First-principles data

pristine monoclinic HfO2(001), surface O atom (bonded to 2 Hf, and to Zr of the adsorbate; 0.2 Å above the adsorbate-free surface's top heavy atom) beside intact adsorbed ZrCl4, coverage 0.95 per nm²
functional: r²SCAN on r²SCAN+rVV10 geometries
remark: the surface is metastable, as it has a lower form; partly dissociated, with a bond stretched by over 18%; a bond of the surface opens
Bader charge of O (ground state): -1.28 e
Bader charge of O (with the core hole, counting its charge): -0.79 e